Computed values

We ran PBE on Ti4C3N [#166] (+1.5% (0001) biaxial strain, out-of-plane dimension fixed) and found that its mean distance to the nearest neighbour is 2.159 Å, its shortest distance from Ti to its first shell of neighbours is 2.143 Å and its longest distance from Ti to its first shell of neighbours is 2.205 Å. When Ta3Al [#223] (in the unit cell of W3Al) is calculated with PET-OMat-S (machine-learned potential) (remark: without LO-TO splitting), the highest zone-center phonon frequency is 348 cm⁻¹. We ran PBE on GeSi2N4 [Imma] (-2.4% biaxial strain in the (001) plane) and found that its lattice constant a is 5.487 Å, its lattice constant b is 5.507 Å, its lattice constant c is 8.108 Å, its density is 5.011 g/cm³, its mean distance to the nearest neighbour is 1.817 Å and its shortest distance from N to its first shell of neighbours is 1.770 Å. We ran PBE0@PBE on a two-dimensional crystal of Sb2SeTe2 (remark: doubtful) and found that its electron affinity is 3.80 eV. We ran RPBE on ScCu2 [#139] and found that its lowest optical phonon at the zone centre (negative if imaginary) is 156.5 cm⁻¹. When Ni3Ag3Sn2 [#6] (+2.4% (001) biaxial strain) is calculated with WC, the density of states within about 0.2 eV of the Fermi level is 0.471 states/eV per atom, the energy relative to the unstrained cell is 8.801 meV/atom and the mean in-plane stress, positive in tension is 3.545 GPa. We ran revPBE+D3(BJ) on monoclinic indium monoselenide (remark: without LO-TO splitting) and found that its highest zone-center phonon frequency is 217 cm⁻¹. As measured, InSe (γ (3R), R3m) has a highest zone-centre phonon of 225 cm⁻¹ (single crystal, A1 nonpolar mode, Raman scattering). When Ga2PAs [#156] (in the unit cell of In2PAs) is calculated with GFN1-xTB (tight binding), the bulk modulus is 28 GPa. We ran HSE06@PBE on YGa2AlN4 [#6] (-1.6% (001) biaxial strain) and found that its calculated smallest direct gap is 3.014 eV. We ran optB88-vdW on NbMoS3Se [P3m1] and found that its volume is 19.7 Å³ per atom. We ran GW (G0W0@LDA) on W2SeTe3 [#156] and found that its calculated smallest direct gap is 1.289 eV. We ran r2SCAN on Hf4PtMg [#12] and found that its density is 12.81 g/cm³, its mean distance to the nearest neighbour is 2.914 Å, its lattice constant a is 11.63 Å, its lattice constant b is 3.311 Å, its lattice constant c is 6.515 Å and its β of the conventional cell is 105.4 °. When Ag4VO4 [#82] (+1% (100) biaxial strain, out-of-plane dimension fixed) is calculated with PBE, the energy relative to the unstrained cell is 1.521 meV/atom and the mean in-plane stress, positive in tension is 1.519 GPa. When InScAl2O6 [#14] (+1% (001) biaxial strain) is calculated with PET-MAD-S 1.6 (machine-learned potential), the volume is 11.0 Å³ per atom. We ran SevenNet-l3i5 (machine-learned potential) on Ru2GeSi [P4/mmm] (remark: without LO-TO splitting) and found that its highest zone-center phonon frequency is 255 cm⁻¹. When GaAlN2 [R3m] is calculated with PBE+D3(BJ), the volume is 11.0 Å³ per atom.